Simulation summary

heavily phosphorus-doped Si$_{3}$Ge (P-4m2, doping concentration 3.8 × 10²⁰ cm⁻³, 3.12% of the Ge sublattice), ordered alloy phase, periodic dopants in the neutral charge state, undoped r2SCAN lattice vectors, spin-orbit effects omitted
functional: LAK on r2SCAN geometries
remark: the same calculation in HSE06 missed its lab check
calculated E$_{g}$(doped) − E$_{g}$(undoped), taken between host-like band edges: -0.042 eV

polar orthorhombic Hf$_{0.5}$Zr$_{0.5}$O$_{2}$ (space group 29) with cation-site Cr at 6.25% and compensating O vacancies on 1.56% of the O sublattice, stress-free boundary conditions, one quasirandom Hf$_{15}$Zr$_{15}$Cr$_{2}$O$_{63}$ simulation cell, whole-cell polarization switching that swaps polar and spacer layers
functional: HSE06 on r2SCAN+rVV10 geometries
remark: the band's highest image may be no saddle; another path to the same state is lower
calculated band gap (at the transition state): 3.64 eV

clean TiN(100), MoO2Cl2 adsorbed on a full inhibitor layer of bis(dimethylamino)dimethylsilane (bound by SiMe2(NMe2)2 → SiC4H12N* + C2H6N*; 1.1 per nm²), 1.78 nm² slab cell, gas phase at 10 Pa
functional: transition-state theory on rev-vdW-DF2//r2SCAN+rVV10
remark: not checked against measurements; with estimated vibrations
log10 of the equilibrium fractional coverage by the intact molecule at 400 °C, ignoring reactions: 0.0

lithium–palladium neutral-atom pair in isolation, lowest-energy state found, ratio of the interatomic potential to the unscreened nuclear repulsion
functional: scalar-relativistic r2SCAN
remark: not checked against measurements
Coulomb screening function at an internuclear distance of 0.1 Å: 0.468
Coulomb screening function at an internuclear distance of 0.125 Å: 0.403
Coulomb screening function at an internuclear distance of 0.15 Å: 0.351
Coulomb screening function at an internuclear distance of 0.2 Å: 0.275
Coulomb screening function at an internuclear distance of 0.25 Å: 0.223
Coulomb screening function at an internuclear distance of 0.3 Å: 0.180

gas-phase reaction Zr(CH3O)(MeCp)2(CH3) → Zr(HCHO)(MeCp)2 + CH4
functional: r2SCAN+rVV10//PBE0-D3(BJ)
remark: the same calculation in ωB97M-V missed its lab check on main-group barriers
single-step activation enthalpy at 298 K: 121.0 kJ/mol

reaction AlH2(Me-amd)* → AlH(Me-amd)* + H* on IrAl(110), Me-amd: N,N'-dimethylacetamidinate
functional: non-spin-polarized r2SCAN+rVV10//rev-vdW-DF2
remark: the same calculation in rev-vdW-DF2 missed its lab check; these minima needn't be the lowest
forward activation energy from the local minimum immediately preceding the transition state: 0.173 eV
E$_{TS}$ − E(local minimum just after the TS): 0.019 eV

pristine W(100), one impact of a neutral 15 eV He atom, incident along the normal, on a line that passes 0.35 Å from W 1.5 Å below the top and 1.87 Å from W 3.1 Å below the top, slab at 0 K, depths below the host's highest atom, negative above it
functional: r2SCAN molecular dynamics
remark: one trajectory, not a mean
projectile kinetic energy at 17.8 fs: 8.89 eV
projectile kinetic energy at 24.7 fs: 12.17 eV
projectile kinetic energy at 27.4 fs: 12.94 eV
projectile kinetic energy at 30 fs: 13.26 eV
projectile kinetic energy at 35.1 fs: 13.47 eV

Si(111) with one H on each top Si atom, etch step H2O2(g) → H2O (near the surface, with no covalent bond to it) + O (on its neighbour Si and the site's own Si), with the surface's Si-Si (the named bond) parted (the first reaction of H2O2 near the Si-Si back bond of (*Si)3SiF), A = 1.15 nm² per surface cell
functional: RPBE//r2SCAN+rVV10
remark: not checked against measurements
initial-state adsorption energy E$_{ads}$ (negative values indicate binding): 0.10 eV
reaction energy with the separated reactants as the zero of energy: -3.90 eV

bare W(110) against amorphous Si$_{3}$N$_{4}$ having 4.3 NH$_{2}$ and 4.3 NH sites per nm², initial uptake of (cyclopentadienyl)trimethoxohafnium after the inhibitor acetic acid (100 Pa; a layer with a one-molecule gap in each cell wherever it stays), gas-phase precursor at a pressure of 10 Pa
functional: transition-state theory on r2SCAN+rVV10 (no better than guessing on published processes)
remark: this method missed its lab check on sticking probabilities; first steps on ideal surfaces, not a film's selectivity; one patch of a glass that a learned potential made; the slab has a lower form; this approach missed its lab check on selectivity; uptake on Si3N4 may be too low; uptake on W(110) may be too low
log10 uptake rate on W(110) minus log10 uptake rate on Si$_{3}$N$_{4}$ at 150 °C: -15.4
log10 uptake rate on W(110) minus log10 uptake rate on Si$_{3}$N$_{4}$ at 250 °C: -12.6
log10 uptake rate on W(110) minus log10 uptake rate on Si$_{3}$N$_{4}$ at 350 °C: -10.7

4H-SiC [P6$_{3}$mc], Zr atom occupying a C lattice site (ZrC), polytype 4H, site C(k), defect charge +2, Zr off-site after relaxation
functional: HSE06
remark: from a small supercell, whose images affect the defect strongly
smallest eigenvalue of the on-site force-constant matrix of Zr: 11.2 eV/Å²
on-site force constant of Zr along the intermediate principal axis: 21.9 eV/Å²
maximum principal value of the onsite force-constant tensor Φ$_{ii}$ of the zirconium atom: 39.3 eV/Å²

NH$_{2}$/NH-terminated β-Si$_{3}$N$_{4}$(0001) with 6.0 NH$_{2}$ nm⁻² and 6.0 NH nm⁻², Br atom (bonded to Br, and to N of the surface; accepting an H bond from N) of intact adsorbed Br2, surface concentration Γ = 0.67 nm⁻²
functional: HSE06 ΔSCF on r2SCAN+rVV10 geometries
remark: not checked against measurements; less sure, as electrons probably drifted into a level that the hole pulls down
Br 3d5/2 XPS chemical shift referenced to the Br-bonded Br atom of gas-phase Br$_{2}$: -3.45 eV

gas-phase silyl group transfer between RuCl2(CO)3 and Si2H6 producing Ru(SiH3)Cl(CO)3 and SiH3Cl
functional: transition-state theory with Eckart tunneling on PBE0-D3(BJ)//ωB97X-D3(BJ)
remark: not checked against measurements; overstated, as the saddle lies below the reactants
log₁₀ of the rate coefficient in cm³ molecule⁻¹ s⁻¹ at 100 °C in the high-pressure limit: -13.4
log₁₀ of the rate coefficient in cm³ molecule⁻¹ s⁻¹ at 200 °C in the high-pressure limit: -13.9
log₁₀ of the rate coefficient in cm³ molecule⁻¹ s⁻¹ at 300 °C in the high-pressure limit: -14.1
log₁₀ of the rate coefficient in cm³ molecule⁻¹ s⁻¹ at 400 °C in the high-pressure limit: -14.3

free-standing Hf$_{0.5}$Zr$_{0.5}$O$_{2}$ slab (parent phase: monoclinic P21/c, orientation: (010), cation layers: 6), ordering: alternating Hf/Zr planes, cell: 2×1, adsorbates: none
functional: r2SCAN+rVV10
remark: not checked against measurements
average cation Bader charge in cation layer 1 from the surface (averaged over both surfaces): 2.62 e
average cation Bader charge in cation layer 2 from the surface (averaged over both surfaces): 2.65 e
average cation Bader charge in cation layer 3 from the surface (averaged over both surfaces): 2.66 e

decomposition of adsorbed Al(CH$_{3}$CH(CH$_{2}$)CH$_{3}$)2Cl to adsorbed Al(CH$_{3}$CH(CH$_{2}$)CH$_{3}$)2 and adsorbed Cl on Al$_{3}$Sc(111) terminated by both Al and Sc
functional: rev-vdW-DF2
remark: this method missed its lab check; no saddle, as the path falls straight to the products
activation energy along the proposed path, from the adsorbed reactant: 0.16 eV
E$_{max}$(proposed path) − E(gas-phase reactant): -1.75 eV

Os on Mo's site in free-standing monolayer 2H-MoTe2
functional: r2SCAN+rVV10
preferred charge state when the Fermi level lies at the middle of the band gap: 0.00 e

9R Li
functional: RPBE + Boltzmann transport with electron-phonon scattering
ρ$_{ph}$ along the a axis at 295 K: 9.65 μΩ·cm
ρ$_{c}$(295 K), phonon-limited: 9.14 μΩ·cm
phonon-limited electrical resistivity at 295 K from the direction-averaged conductivity: 9.47 μΩ·cm
electron mean free path λ at 295 K, from the ρλ product and the phonon-limited resistivity: 10.4 nm

hydroxylated m-ZrO$_{2}$($\bar{1}$11) with 4.5 × 10¹⁴ bridging OH/cm², reaction O-[C5H13O2Si]* + MoO2Cl2 → O-MoO2Cl* + [C5H13O2Si]Cl* at a full inhibitor layer of trimethoxy(propyl)silane (bound by Si(nPr)(OMe)3 + H* → SiC5H13O2* + CH4O; 2.3 per nm²), less one molecule per cell,, slab cell with a surface area of 1.33 nm²
functional: ωB97M-V//r2SCAN+rVV10
remark: not checked against measurements
saddle-point energy relative to the isolated reactants: -0.38 eV
activation barrier from the adsorbed state: 2.28 eV
ΔE$_{rxn}$ (separated reactants → adsorbed products): -1.55 eV

reaction SiF$_{4}$ + NH$_{3}$ → HF + SiF$_{3}$(NH$_{2}$) in aqueous solution, 1 molar in pure water, molecules treated as undissociated, explicit solvent omitted
functional: DLPNO-CCSD(T)/CBS//B3LYP-D4 plus ωB97M-V/SMD solvation
remark: checked against only a few measurements; the continuum hydrates HF too weakly
reaction Gibbs energy Δ$_{r}$G at 25 °C: 47.5 kJ/mol

clean C54-TiSi$_{2}$(001), surface Ti atom (bonded to 8 Si, and to O of the adsorbate; 0.1 Å above the adsorbate-free surface's top heavy atom) beside intact adsorbed O2, surface concentration Γ = 0.64 nm⁻²
functional: r2SCAN+rVV10
remark: the thin slab distorts; the surface is metastable, as it has a lower form; at best metastable, as a reacted form is lower
length of the shortest titanium–silicon bond: 2.62 Å
longest Ti–Si bond length: 2.95 Å
d(Ti–O_ads): 1.89 Å

amorphous Si$_{28}$B$_{24}$N$_{54}$C$_{8}$H$_{10}$ cell representing SiBCN with 8 at.% H, one Ar atom
functional: PBE0-D3(BJ) on r2SCAN+rVV10 geometries
remark: not checked against measurements; the glass is a bond-switching model; in some cells counted from a lower form of the glass
energy barrier for diffusion along the easiest path through the glass (highest point minus lowest-energy site, median of 5 supercells): 1.69 eV

cyclo[CCCHCHCH] adsorbed on Si-terminated ZrSi2(021) (axes c < a < b)
functional: rev-vdW-DF2
remark: this method missed its lab check
reaction energy of formation from gaseous CH$_{4}$ and gaseous H$_{2}$: 5.29 eV

RuSi [Pm-3m], B trapped at a vacancy of Si, B next to 4 Ru and 1 Si
functional: RPBE on rescaled r2SCAN geometries
remark: not checked against measurements
vacancy trapping energy of interstitial boron neglecting zero-point energy (positive when trapping is favorable): 1.32 eV
zero-point-corrected vacancy binding energy E$_{bind}$ of interstitial B (ZPE from r2SCAN, positive when binding is favorable): 1.37 eV

hydroxylated α-cristobalite SiO$_{2}$(101) (4.9 OH/nm², single silanols), etch step (*O)GeF3 + HF(g) → *OH + GeF4(g) (HF breaking the last Ge-O back bond; once the site has reacted with 2 HF; Ge in place of the reacting Si atom; the site also has a dative bond to *OH), 1.63 nm² slab model
functional: r2SCAN+rVV10
remark: the reference surface relaxed to a lower form
Δμ per cell along the outward normal (final minus initial surface, any gaseous product removed): 0.31 e Å

process e⁻ + GaF$_{2}$(NH$_{2}$) → GaF$_{2}$ + NH$_{2}$⁻ (dissociative attachment, gas phase)
functional: r2SCAN-D4//ωB97X-D3(BJ)
remark: not checked against measurements
0 K thermochemical threshold energy: 2.94 eV

cubic Ge [Fd$\bar{3}$m], uniaxial strain ⊥ (111), zero transverse strain
functional: PBEsol
σ$_{true}$ at 1.2% tensile strain: 1.68 GPa
σ$_{true}$ at 3% tensile strain: 4.04 GPa
σ$_{true}$ at 6% tensile strain: 7.42 GPa
σ$_{true}$ at 9% tensile strain: 10.1 GPa
σ$_{true}$ at 12% tensile strain: 11.9 GPa
σ$_{true}$ at 15% tensile strain: 13.1 GPa

the aqueous cleavage of the Ge-N bond of Ge(OH)3-NH2 (a cluster model of the oxidised surface of a nitride of Ge) by H2O2 (keeping its O-O bond), 3 further explicit waters, etchant at 1 mol/L, associative path
functional: PBE0-D3(BJ)/SMD//B3LYP-D4
remark: this method missed its lab check
free energy of the pre-reaction complex with respect to the isolated reactants at 25 °C: 5.9 kJ/mol
free energy of TS1 with respect to the isolated reactants at 25 °C (Ge–O formation with 2 H transfers): 39.5 kJ/mol
Gibbs free energy of the first intermediate (adduct) relative to the separated reactants at 25 °C: -13.4 kJ/mol
Gibbs free energy of TS2 (Ge–O bond formation) relative to the separated reactants at 25 °C: 27.5 kJ/mol
ΔG(IM2) relative to isolated reactants (adduct, T = 25 °C): 20.0 kJ/mol
relative free energy of TS3 (3 H transfers, 25 °C, isolated reactants = 0): 33.9 kJ/mol

underdense amorphous InGaZnO$_{4}$ of density 5.24 g/cm³, O atom (bonded to 3 Ga; 3.21 Å from the defect) at an O vacancy (charge 0; the missing O was bonded to 1 In, 1 Ga and 1 Zn; nearest metals Ga at 1.5 Å, In at 1.9 Å, Zn at 3.0 Å, Zn at 3.4 Å and Zn at 3.7 Å)
functional: LAK on r2SCAN geometries
remark: such values missed their lab check; a learned potential made the glass
nuclear quadrupole coupling constant C_Q of ¹⁷O: 4.20 MHz

cubic diamond (C), N-Al pair (NC–AlC), charge 0, atom: C with 3 C at 1.50 to 1.51 Å and 1 Al at 1.76 Å, 1.8 Å from the defect
functional: r2SCAN ΔSCF
remark: such values missed their lab check
C 1s binding energy shift with respect to the pristine bulk: -2.22 eV
initial-state term of ΔE$_{B}$(C 1s) (defective minus perfect crystal): -2.36 eV
final-state contribution to the C 1s core-level shift relative to the perfect crystal: 0.14 eV

P21/c HfO$_{2}$ with 12.5% of the cations replaced by Al, charge-balanced by O vacancies at 3.12% site concentration, stress-free, Hf$_{28}$Al$_{4}$O$_{62}$ SQS supercell, one configuration
functional: r2SCAN+rVV10
mean Bader charge on Al atoms: 2.59 e
mean Bader charge on Hf atoms: 2.71 e
mean Bader charge on O atoms: -1.39 e

zirconium–silver neutral-atom pair in isolation, lowest-lying state found, central collision (b = 0), energy in the centre-of-mass frame
functional: scalar-relativistic Hartree-Fock
remark: not checked against measurements
minimum approach distance at an energy of 1000 eV: 0.687 Å
minimum approach distance at an energy of 3000 eV: 0.4847 Å

wz-AlN with a cation-site Lu concentration of 33.3%, (0001) layer biaxially strained by +3%, one Al$_{32}$Lu$_{16}$N$_{48}$ quasirandom cell, no configurational averaging
functional: PBEsol
remark: not checked against measurements
a-axis lattice constant: 3.417 Å
c-axis lattice parameter: 4.905 Å

gas-phase dissociation IrCp(CO)(NH3) → IrCp(NH3) + CO
functional: B2GP-PLYP-D3(BJ)//ωB97X-D3(BJ)
remark: not checked against measurements
bond dissociation energy at 0 K: 3.17 eV